- reaction WO2I(g) + e⁻ → WO2(g) + I⁻(g): r2SCAN-D4//ωB97X-D3(BJ) (remark: not checked against measurements) thermodynamic threshold energy at 0 K 0.56 eV
- rock salt-type GaN:Ca,Ta (16.7% Ca, 8.33% Ta, relative to all cations), zero external stress, random alloy modelled by one Ga36Ca8Ta4N48 SQS: r2SCAN+rVV10 effective coordination of Ga atoms 4.5, average first-shell bond length of Ga 2.040 Å, effective coordination of Ta atoms 5.2, average first-shell bond length of Ta 2.068 Å, effective coordination of Ca atoms 5.7, average first-shell bond length of Ca 2.411 Å
- B/P co-doped amorphous silica (3 B and 2 P per 14 Si, Si28B6P4O75 supercell), reaction P=O + NH3 → P(NH2)-OH of one molecule with one P=O bond, one typical 1.45 Å bond, attacked P center with r_P–O = 1.45/1.56/1.56/1.58 Å, O of P=O coordinated by 1 P: PBE0-D3(BJ) on r2SCAN+rVV10 geometries (remark: not checked against measurements; the glass is a bond-switching model; other bonds change too) energy of the pre-reaction complex relative to the gas-phase molecule and the bare glass 0.01 eV
- diamond cubic Si (Fd-3m, No. 227), vanadium at an interstitial site, charge +2, spin 3/2, about Td symmetry, nucleus: Si with 4 Si at 2.34 to 2.42 Å and 1 V at 2.48 Å, 2.48 Å from the atom with the most spin, mean of 4 alike: r2SCAN on HSE06 geometries (remark: the isotropic part lacks core polarization) ²⁹Si a_iso 17.1 MHz, b(²⁹Si) (A∥ = a + 2b) -0.17 MHz
- monoclinic ZrO2, space group P21/c, doped with samarium (6.25% of cation sites) and containing 1.56% compensating oxygen vacancies, zero external stress, random alloy modelled by one Zr30Sm2O63 SQS: r2SCAN+rVV10 ρ 5.876 g cm⁻³, effective polar phonon frequency 342 cm⁻¹
- the reaction SiBr4* → SiBr3* + Br* on Si-terminated tetragonal MoSi2(112): optB88-vdW//rev-vdW-DF2 (remark: not checked against measurements) ΔE_rxn (species adsorbed separately) -1.63 eV
- interstitial B at the Σ3 (112)[1-10] symmetric tilt grain boundary in L12 Al3Sc, most stable interstitial site, one solute atom per 1.64 nm²: r2SCAN (remark: not checked against measurements) segregation energy, E_seg, with the solute at an interstitial site in bulk Al3Sc as reference (negative for attraction) -1.20 eV
- formation of CH3C* and adsorbed atomic carbon from CH3CC* on Al-terminated gamma-TiAl(110): rev-vdW-DF2 (remark: this method missed its lab check) intrinsic activation energy of the surface step, from the adsorbed reactant 1.20 eV
- clean (110) surface of tungsten, Br atom (bonded to 3 W of the surface) of reacted HBr (split into Br (on W) and H (on W)), θ = 0.88 nm⁻²: PBEsol ΔSCF on r2SCAN+rVV10 geometries (remark: not checked against measurements; other products may be lower) Br 3d5/2 XPS chemical shift referenced to Br bonded to H in the free HBr molecule after addition of the adsorbate-free surface's work function -2.52 eV
- single In atom on freestanding monolayer 1H-WSe2 with an O_Se substitutional defect in the upper face: rev-vdW-DF2 on r2SCAN+rVV10 geometries (remark: the same calculation in r2SCAN+rVV10 missed its lab check) binding energy at the most stable site, relative to the free atom (positive = bound) 1.15 eV, ETS − E_free atom for penetration through the sheet 4.69 eV, relative energy of the deepest site (zero: adatom on pristine sheet) -0.43 eV, transition-state energy for passing through the sheet, relative to an adatom on the pristine sheet 5.40 eV
- a-InGaZnO4 (cooling rate 270 K/ps), Zn atom (bonded to 3 O; to 4 O without the defect; 2.72 Å from the defect) at interstitial H (charge -1; as a hydroxyl; nearest metals Ga at 2.4 Å, In at 2.5 Å, Zn at 2.6 Å, In at 2.7 Å and Zn at 2.7 Å): LAK on r2SCAN geometries (remark: such values missed their lab check; a learned potential made the glass; it may ionize in a larger cell; metals trap two of the electrons, and in HSE06 such forms are almost never as stable as charge +1; includes a lasting rearrangement of the glass) C_Q(⁶⁷Zn) -18.5 MHz
- Ru2P (Pnma), r2SCAN structure, axes b < a < c: r2SCAN + SOC + Boltzmann transport with a constant relaxation time (remark: the same calculation in r2SCAN missed its lab check on Hall coefficients for a constant mean free path; a component's sign depends on the scattering that is assumed) low-field ordinary Hall constant at 295 K for a field applied along the a direction (positive if hole-like) -5.83 ×10⁻¹⁰ m³/C, normal Hall coefficient at 295 K (low field along b, negative for n-type conduction) -11.8 ×10⁻¹⁰ m³/C, weak-field ordinary Hall constant at 295 K for a c-axis field (positive if hole-like) -6.04 ×10⁻¹⁰ m³/C, ordinary ⟨RH⟩ (295 K, B → 0, orientation average) -7.91 ×10⁻¹⁰ m³/C
- reaction SiCl2F2(a) → SiCl2F(a) + F(a) on δ-Ni2Si(100), Ni termination, b < a < c axis convention: harmonic transition-state theory on RPBE//rev-vdW-DF2 (remark: the path may rise further; only an estimate, as no saddle converged; further bonds break past the saddle) log10 of the backward rate constant in site⁻¹ s⁻¹ at 300 °C and unit coverages 8.3, log₁₀ of the surface reaction probability per collision from the gas phase at 300 °C -7.7
- copper–rhenium neutral-atom pair in isolation, lowest state found, referenced to the free atoms: scalar-relativistic Hartree-Fock (remark: not checked against measurements; lacks spin-orbit coupling, which matters here) two-body interaction energy at 1 Å separation 152.2 eV, two-body interaction energy at 1.1 Å separation 95.39 eV, two-body interaction energy at 1.2 Å separation 61.43 eV, two-body interaction energy at 1.3 Å separation 40.40 eV, two-body interaction energy at 1.4 Å separation 27.39 eV, two-body interaction energy at 1.5 Å separation 18.28 eV
- Fe (Im-3m, No. 229), decohesion at a (110) layer of tin atoms substituting for iron, 1 Sn per 4 primitive in-plane unit cells (planar density 4.55 × 10¹⁴ cm⁻²), electrically neutral cell, fracture plane between layers 1.97 Å apart, Sn inside the crystal before fracture: PBEsol Bader charge on Sn 0.20 e, d_min(Sn-Fe) 2.415 Å, local magnetic moment on Sn 0.11 μ_B, elongation along the sheet normal 0.23 Å
- the gas-phase oxidative addition CoCp(CO) + HI → CoHCpI(CO): PBE0-D3(BJ)//ωB97X-D3(BJ) (remark: the same calculation in ωB97M-V missed its lab check on activation energies) TS enthalpy relative to isolated reactants (triplet surface, T = 298 K) -15.9 kJ mol⁻¹
- iron–selenium neutral-atom pair in isolation, best candidate found for the electronic ground state: scalar-relativistic r2SCAN highest occupied molecular orbital energy at a separation of 0.25 Å -4.72 eV, highest occupied molecular orbital energy at a separation of 0.3 Å -4.94 eV, highest occupied molecular orbital energy at a separation of 0.35 Å -3.04 eV, highest occupied molecular orbital energy at a separation of 0.4 Å -2.24 eV, highest occupied molecular orbital energy at a separation of 0.45 Å -2.76 eV, highest occupied molecular orbital energy at a separation of 0.5 Å -2.85 eV
- In-Ga-Zn oxide (amorphous, 1:2:1 metal atomic ratio), O atom (bonded to 3 In and 1 Ga; 2.61 Å from the defect) at an O vacancy (charge 0; the missing O was bonded to 3 In; nearest metals In at 1.8 Å, In at 2.0 Å, In at 2.6 Å, Ga at 3.4 Å and Ga at 4.0 Å): r2SCAN (remark: such values missed their lab check; a learned potential made the glass; includes a lasting rearrangement of the glass) ¹⁷O quadrupolar coupling constant C_Q -3.12 MHz, asymmetry parameter η of the electric field gradient tensor 0.43
- CF2C(O)CC(CF3)O(a) → CC(CF3)O(a) + CF2CO(a) on the rhodium (211) surface: harmonic transition-state theory on rev-vdW-DF2 (remark: this method missed its lab check on barriers) log10 of the rate constant of the forward reaction in s⁻¹ at 200 °C 3.5, log10 of the rate constant of the forward reaction in s⁻¹ at 300 °C 5.2, log10 of the rate constant of the forward reaction in s⁻¹ at 400 °C 6.4, log10 of the backward rate constant in site⁻¹ s⁻¹ at 300 °C and unit coverages -1.6
- aluminum- and chlorine-doped TiO2 anatase (1 Al in place of titanium and 1 Cl in place of oxygen in 16 formula units), lowest in energy of the arrangements tried, cell shape and volume relaxed, space group P1, parent anatase cell axes with a ≤ b: PBEsol (remark: the same calculation in r2SCAN+rVV10 missed its lab check; the cell is polar, so this may be a frozen ferroelectric's response) frequency of the a-polarised soft phonon 252 cm⁻¹, soft-mode frequency ωs in the b direction 185 cm⁻¹, wavenumber of the soft transverse optical phonon polarised along c 324 cm⁻¹, soft-mode dielectric strength normalised to the sum over all polar phonons (E ∥ a) 0.15, soft-mode fraction of the ionic dielectric constant along b 0.13, proportion of the ionic dielectric response along c arising from the soft phonon 0.10
- cassiterite (SnO2), Sn-site vacancy adjacent to H at an interstitial site, charge -3, C1 but nearly Cs symmetry, atom: the defect's H, with 1 O as neighbours: r2SCAN (remark: further local modes may be missing) largest eigenvalue of the on-site force-constant matrix (all other atoms held fixed) 42.7 eV/Å², self-force constant along the middle principal axis with the rest of the lattice frozen 4.08 eV/Å², on-site IFC (softest axis, other atoms fixed) 0.38 eV/Å², decrease in harmonic zero-point energy on replacing hydrogen with deuterium 84 meV
- dissociative attachment of a free electron to IrO2I (gas phase, products IrO2⁻ and I): r2SCAN-D4//ωB97X-D3(BJ) (remark: not checked against measurements) thermodynamic threshold energy at 0 K -0.65 eV
- amorphous SiO2 surface with an OH density of 4.1 nm⁻², reaction OH* + tBuCOOH → O2CtBu* + H2O (tBuCOOH = pivalic acid), surface cell area 1.45 nm²: r2SCAN+rVV10 (remark: one patch of a glass that a learned potential made; the slab has a lower form) d(Si–O) of the new bond in the product 1.65 Å
- amorphous Ta2O5 surface with an OH density of 4.7 nm⁻², reaction HfCp2Cl2 → HfC10H10Cl* + Cl* (HfCp2Cl2 = dichlorobis(cyclopentadienyl)hafnium), surface cell area 1.27 nm²: ωB97M-V//r2SCAN+rVV10 (remark: not checked against measurements; one patch of a glass that a learned potential made; other bonds change too; the slab has a lower form) energy of the adsorbed products relative to the separated reactants -1.84 eV